First-principles data

| Compound | Symmetry | System | Functional | Remark | Result |
|---|---|---|---|---|---|
| unmodified cobalt (0001) | - | ordered monolayer of the phosphonic acid C6H7O3P (R-PO(OH)2 → RPO3* + H2, R = phenyl) | rev-vdW-DF2 | not checked against measurements; a small difference, which magnifies errors | differential reaction energy per molecule from 3.17 to 3.81 molecules/nm² (negative = favorable) -1.9 eV; differential reaction energy per molecule from 3.81 to 4.76 molecules/nm² (negative = favorable) -2.9 eV |
| conversion of the ring species cyclo[CCHCHCH(O)CHCH]* to cyclo[CCCHCH(O)CHCH]* with release of H* onto Ru(10$\bar{1}$5) | - | - | harmonic transition-state theory on r2SCAN+rVV10//rev-vdW-DF2 | the same calculation in rev-vdW-DF2 missed its lab check on barriers | log10 of the forward rate constant in s⁻¹ at 200 °C 6.9; log10 of the forward rate constant in s⁻¹ at 300 °C 8.1; log10 of the forward rate constant in s⁻¹ at 400 °C 8.9; log10 of the reverse rate constant in s⁻¹ at 300 °C, per site at unit coverages 5.5 |
| F interstitial in a Ti$_3$AlC(001)/amorphous HfO$_2$/Ti$_3$AlC(001) stack | - | 1.7 Å from the outermost electrode layer at interface 1, areal density 7.2×10¹³ cm⁻² | LAK | one site in one model | ΔN$_{Bader}$ of the electrode due to the defect (positive for electrons gained) -0.34; Bader partial charge of F -0.83 e |
| TaSi$_2$ | P6$_2$22 | Ru dopant on a Ta site, rich limits from the elemental reference phases or the onset of spontaneous vacancy formation, neglecting secondary compound phases | optB86b-vdW on r2SCAN geometries | not checked against measurements | defect formation energy of dissolved Ru, Ta-rich chemical potentials, bulk Ru reference 0.74 eV; defect formation energy of dissolved Ru, Si-rich chemical potentials, bulk Ru reference -0.62 eV |
| α-quartz SiO$_2$ | P3$_2$21 | vacancy on the Si sublattice next to a C dopant on a Si site, charge 0, C1 symmetry, local vibrational mode: the highest of 5, in a phonon gap | r²SCAN | may depend on the cell's size and k-points | proportion of the vibrational mode's kinetic energy localised on the carbon of the defect 0.32; squared amplitude of the normalized mass-weighted eigenvector on an O atom close to the defect 0.26; fractional contribution to the kinetic energy of the mode from one oxygen atom located 1.38 Å from the defect carbon 0.09; squared amplitude of the normalized mass-weighted eigenvector on a Si atom close to the defect 0.03; angle between the c axis and the displacement of the defect C atom 67 ° |
| fluorinated α-Al$_2$O$_3$ (0001) surface with an F coverage of 15.3 nm⁻² | - | ligand transfer F* + SiHCl(CH3)2 → H* + SiFCl(CH3)2, which hands H to a top Al atom (originally bonded to 3 O and 3 F), lateral cell area of 1.37 nm² | HSE06-D3(BJ)//r2SCAN+rVV10 | not checked against measurements | reactant adsorption energy before reaction (negative means binding) -0.38 eV; overall reaction energy, separated reactants to separated products 0.65 eV; reaction energy with products still adsorbed, relative to the separated reactants 0.22 eV; reaction energy of the product desorption step 0.43 eV |
| gaseous MgCp(SH)⁺ | - | doublet, cation of: (cyclopentadienyl)(sulfanyl)magnesium | ωB97X-D3(BJ) | - | ZPE 2.460 eV |
| diamond cubic Si | Fd$\bar{3}$m | N in an interstitial position, spin magnetic moments of 1 and 0 μB in charge states 0 and -1, respectively, metastable in charge state 0 | DD-r2SCAN | such values missed their lab check | E$_{em}$ for electron capture at q = 0 (vertical, if radiative) 0.66 eV; vertical optical transition energy for electron ionization at q = -1 0.92 eV; vertical emission energy for radiative hole capture at charge state -1 0.23 eV; vertical photoionisation energy for hole release from charge state 0 0.48 eV |
| amorphous TiO2 with 4.1 OH per nm² | - | bis(ethylcyclopentadienyl)ruthenium adsorbed on a full inhibitor layer of ethanol (bound by EtOH + OH* → C2H5O* + H2O; 4.1 per nm²), less one molecule per cell,, 1.46 nm² cell, gas at 10 Pa | transition-state theory on optB88-vdW//r2SCAN+rVV10 | not checked against measurements; one patch of a glass that a learned potential made; with estimated vibrations | log10 of the equilibrium fractional coverage by the intact molecule at 250 °C, ignoring reactions -5.4 |
| SiC | P63mc | Ni on Si's site at the C core of the basal 90° Shockley partial, 4H polytype, Burgers vector 1/3⟨1-100⟩, line along ⟨11-20⟩, glide plane (0001), core structure: glide set, with the double-period reconstruction, one defect per 12.3 Å of line | HSE06 on r2SCAN geometries | the same calculation in r2SCAN missed its lab check in Si | dislocation binding energy for a Fermi level 0.49 eV above the valence band maximum, positive if attractive 1.50 eV; dislocation binding energy for a Fermi level 2.91 eV above the valence band maximum, positive if attractive 0.74 eV |
| amorphous In-Ga-Zn oxide (In:Ga:Zn = 1:3:6) | - | O atom (bonded to 1 Ga and 2 Zn; 3.69 Å from the defect) at interstitial H (charge -1; as a hydroxyl; nearest metals Zn at 2.4 Å, Zn at 2.4 Å, Zn at 2.6 Å, Zn at 2.7 Å and In at 2.7 Å) | LAK on r2SCAN geometries | such values missed their lab check; a learned potential made the glass; it may ionize in a larger cell; metals trap two of the electrons, and in HSE06 such forms are almost never as stable as charge +1 | oxygen-17 quadrupolar coupling C_Q 3.06 MHz |
| gaseous SbFBr2 | - | name: dibromofluoroantimony | ωB97M-V//ωB97X-D3(BJ) | - | Sb 5p character of the added electron's orbital in the geometry-optimised anion 76 %; Br 4p character of the added electron's orbital in the geometry-optimised anion 17 %; F 2p character of the added electron's orbital in the geometry-optimised anion 4 %; rms radius of the anion orbital holding the extra electron after geometry relaxation 2.0 Å |
| amorphous In-Ga-Zn oxide (In:Ga:Zn = 3:1:2) | - | O atom (bonded to 2 In and 1 Zn; 3.81 Å from the defect) at an O vacancy (charge +2; the missing O was bonded to 2 In and 2 Zn; nearest metals Zn at 2.1 Å, In at 2.4 Å, In at 2.5 Å, Zn at 2.5 Å and In at 3.2 Å) | HSE06 on r2SCAN geometries | such values missed their lab check; a learned potential made the glass; the sign means little, as η is near 1 | oxygen-17 quadrupolar coupling C_Q -3.55 MHz |
| GeO$_2$ glass | - | reaction Ge-O + H2 → Ge-H + H-O of one molecule with one Ge-O bond, one representative site, d(Ge–O) = 1.74 Å, ∠Ge–O–Ge = 126°, attacked Ge bound to 4 O, leaving O to 2 Ge | rev-vdW-DF2 on r2SCAN+rVV10 geometries | the same calculation in r2SCAN+rVV10 missed its lab check on reaction energies; a learned potential made the glass; reducing the cations instead may be far more favourable | energy of the product minus that of the free molecule plus the empty glass 0.36 eV |
| bare amorphous InGaZnO4 | - | etch step HF(g) → F (on 1 Zn) + H (on 1 O) (HF splitting its H-F bond, starting over Zn and O), 1.16 nm² cell | rev-vdW-DF2//r2SCAN+rVV10 | not checked against measurements; one patch of a glass that a learned potential made | reactant adsorption energy before reaction (negative means binding) -0.48 eV; reaction energy relative to the separated reactants -1.49 eV; ΔE of the same dissociation (separated reactants → most stable product found, not necessarily bonded as written) -1.59 eV |
| gaseous WCpH2 | - | name: (cyclopentadienyl)dihydridotungsten | B2GP-PLYP-D3(BJ)//ωB97X-D3(BJ) | a ground state's spin is unsure | electronic energy of the doublet relative to the quartet -0.05 eV |
| VSi$_2$ | P6$_2$22 | oxygen displaced off-center from the silicon lattice site | r2SCAN + defect scattering theory | not checked against measurements; only the initial slope, as a whole at.% may add far less | Tr(Δρ$_0$)/(3c) (c → 0) 67.7 μΩ cm per at.%; a-axis residual resistivity per atomic percent in the dilute limit 76.7 μΩ cm per at.%; specific residual resistivity along the c axis (dilute limit) 49.7 μΩ cm per at.% |
| gas-phase reaction Pd(MeCp)(allyl) → Pd(allyl) + MeCp | - | - | a collision-limit estimate on CCSD(T)//PBE0-D3(BJ) | not checked against measurements | log10 of an upper bound on the high-pressure rate constant in s⁻¹ at 200 °C -17.0; log10 of an upper bound on the high-pressure rate constant in s⁻¹ at 300 °C -10.4; log10 of an upper bound on the high-pressure rate constant in s⁻¹ at 400 °C -5.8 |
| the gas-phase dissociative ionization e⁻ + GeH2Me2 → GeHMe2⁺ + H + 2 e⁻ | - | - | ωB97M-V//ωB97X-D3(BJ) | not checked against measurements | thermodynamic threshold energy at 0 K 10.28 eV |
| gas-phase dissociative ionization e⁻ + Se(tBu)Cl → SeCl⁺ + tBu + 2 e⁻ | - | - | CCSD(T)//ωB97X-D3(BJ) | not checked against measurements | thermodynamic threshold energy at 0 K 11.95 eV |
| HfN | Fm$\bar{3}$m | Ni dopant on a Hf site | r²SCAN | - | partial charge on nickel from Bader analysis 0.32 e; local magnetic moment on Ni 0.0 μB; trace of the relaxation volume tensor 0.0 Å3; shortest nickel-nitrogen distance 2.00 Å; shortest nickel-hafnium distance 2.58 Å |
| As2Se3 | C2/m | Si on Se's site, on the 4i site with 3 As neighbours at a mean 2.64 Å | r2SCAN+rVV10 | - | nearest-neighbour distance d$_{NN}$ of Si (neighbour: Se), charge 0 2.36 Å; off-center displacement of Si (charge state 0) 0.85 Å; nearest-neighbour distance d$_{NN}$ of Si (neighbour: As), charge -2 2.44 Å; off-center displacement of Si (charge state -2) 0.20 Å |
| second intermediate in the aqueous cleavage of the Si-N bond of Si(OSiH3)(NH2)2-NHSiH3 (a cluster model of silicon oxynitride) by F⁻ | - | 3 further explicit waters, etchant at 1 mol/L, associative path; at this point: adduct | ωB97M-V/SMD//B3LYP-D4 | - | Si(central)–N(leaving) Wiberg index 0.41; IAO partial charge of the central Si 1.79 e; IAO atomic charge on the departing N atom -0.96 e; Si-F Wiberg bond order (new bond) 0.48 |
| hydrogenated amorphous silicon carbonitride (SiCN:H) with 21% H (modelled as Si46N32C26H28) | - | reaction Si-C + H2O → Si-OH + H-C of one molecule with one Si-C bond, at one 1.92 Å bond picked for a low transition state, with the attacked Si bonded to 2 N and 2 C, and the leaving C to 1 H and 3 Si at angles of 84°, 111° and 113° to the bond | PBE0-D3(BJ) on r2SCAN+rVV10 geometries | the same calculation in r2SCAN+rVV10 missed its lab check on reaction energies; the glass is a bond-switching model; this glass's gap and easiest reactions may be those of defects; counted from a lower form of the glass | energy of the product minus that of the free molecule plus the empty glass -1.72 eV |
| 3C-Ag | - | substitutional Re | GGA-PBEsol | this method missed its lab check | triply degenerate eigenvalue of the elastic dipole tensor (> 0 for dilatation of the crystal) -1.9 eV |
| non-crystalline HfO$_2$ with 6.7 surface OH groups per square nanometer | - | diethyl sulfide adsorbed, 1.19 nm² supercell, gas pressure 10 Pa | transition-state theory on optB88-vdW//r2SCAN+rVV10 | not checked against measurements; one patch of a glass that a learned potential made | log10 of the equilibrium fractional coverage by the intact molecule at 250 °C, ignoring reactions -1.4 |
| the reaction CH3CHCH2* → CH3CHCH* + H* on Ru/Si-terminated CsCl-type RuSi(110) | - | - | rev-vdW-DF2 | - | breaking C-H bond distance at the TS 1.70 Å; ν$_{imag}$ of the transition state (magnitude, slab frozen) 629 cm^-1; net adsorbate charge at the transition state from Bader analysis -0.32 e; ZPE correction to E$_a$,fwd -0.16 eV |
| the gas-phase abstraction HfI4 + H → HfI3 + HI | - | - | ωB97X-D3(BJ) | - | S(products) − S(reactants) at 298 K and 1 bar 61.8 J/(mol K); reaction zero-point energy change ΔE$_{ZPE}$ 12.0 kJ mol⁻¹ |
| V_O with added N near the a-HfO$_2$/a-InGaZn$_4$O$_7$ interface | - | distance from interface 1 into the amorphous HfO$_2$: 0.2 Å | r²SCAN | one site in one model; shallow levels aren't counted; includes a wider rearrangement of the stack | preferred charge state for a Fermi level at the valence band top of amorphous InGaZn$_4$O$_7$ 3 e; equilibrium charge state at E$_F$ = E$_C$ in a-InGaZn$_4$O$_7$ -1 e |
| perovskite-type SrTiO$_3$ in which hafnium replaces 1 of the titanium atoms in 4 formula units | - | epitaxial (111) film, misfit strain -2%, P1 symmetry, a ≤ b ≤ c in pseudocubic notation | DFT-LDA | the same calculation in PBEsol on the r2SCAN+rVV10 structure missed its lab check; for one orientation of the dopants | electronic dielectric constant along a 5.74; electronic dielectric constant ε$_∞$ along b 5.75; ε$_∞$ along c 5.69 |
| In-Zn-O in the amorphous phase (In:Zn at. ratio 1:1) | - | O atom (of a hydroxyl; neighbours In at 2.19 Å (which has 5 O), In at 2.48 Å (6 O), In at 2.56 Å (6 O); H at 0.969 Å; 0.97 Å from the defect) at interstitial H (charge +1; as a hydroxyl; nearest metals Zn at 2.3 Å, Zn at 2.5 Å, In at 2.6 Å, Zn at 2.9 Å and In at 2.9 Å) | HSE06 on r2SCAN geometries | such values missed their lab check; a learned potential made the glass | oxygen-17 quadrupolar coupling C_Q -6.25 MHz; asymmetry parameter η of the electric field gradient tensor 0.59 |
| gaseous ZrCp2Cl | - | name: chlorobis(cyclopentadienyl)zirconium | binary-encounter-Bethe (BEB) theory on Hartree-Fock orbitals with an ωB97M-V threshold | not checked against measurements; Hartree-Fock's electronic state may differ from DFT's | Maxwellian-averaged ionization rate coefficient at an electron temperature of 2 eV 1.7e-15 m³/s; Maxwellian-averaged ionization rate coefficient at an electron temperature of 3 eV 9.7e-15 m³/s; Maxwellian-averaged ionization rate coefficient at an electron temperature of 5 eV 4.9e-14 m³/s; Maxwellian-averaged ionization rate coefficient at an electron temperature of 10 eV 2.2e-13 m³/s |